- Ti$_2$PtGa (I4/mmm): r²SCAN D$_{calc}$ 9.60 g/cc, E$_{compound}$ − E$_{competing}$ phases 17 meV/atom, cohesive energy per atom 5.24 eV atom⁻¹, DOS at the Fermi level 0.56 per eV per atom
- RaGe7N10 (Pc): r²SCAN D$_{calc}$ 5.78 g/cc, E$_{compound}$ − E$_{competing}$ phases 21 meV/atom, cohesive energy per atom 4.54 eV atom⁻¹
- wurtsalt ZnZrN$_2$: r²SCAN D$_{calc}$ 6.24 g/cc, E$_{compound}$ − E$_{competing}$ phases -57 meV/atom, cohesive energy per atom 5.31 eV atom⁻¹
- monoclinic gallium sesquiselenide: r²SCAN+rVV10 D$_{calc}$ 5.07 g/cc, E$_{compound}$ − E$_{competing}$ phases -24 meV/atom, cohesive energy per atom 3.51 eV atom⁻¹; vs expt.: Ga2Se3 (phase not stated): cohesive energy 3.37 eV per atom (heats of formation)
- Sc$_2$Mg$_3$Ag$_3$ (R3m): r²SCAN D$_{calc}$ 5.16 g/cc, E$_{compound}$ − E$_{competing}$ phases 3 meV/atom, cohesive energy per atom 2.93 eV atom⁻¹, DOS at the Fermi level 0.67 per eV per atom
- InGeTe$_3$ (R-3): r²SCAN+rVV10 D$_{calc}$ 5.95 g/cc, cohesive energy per atom 3.11 eV atom⁻¹
- CaMg$_4$Ag$_2$ (P4$_2$/mnm): r²SCAN D$_{calc}$ 3.69 g/cc, E$_{compound}$ − E$_{competing}$ phases 8 meV/atom, cohesive energy per atom 2.28 eV atom⁻¹, DOS at the Fermi level 0.39 per eV per atom
- NbReSi (P-62m): r²SCAN D$_{calc}$ 11.45 g/cc, E$_{compound}$ − E$_{competing}$ phases 9 meV/atom, cohesive energy per atom 6.78 eV atom⁻¹, DOS at the Fermi level 0.70 per eV per atom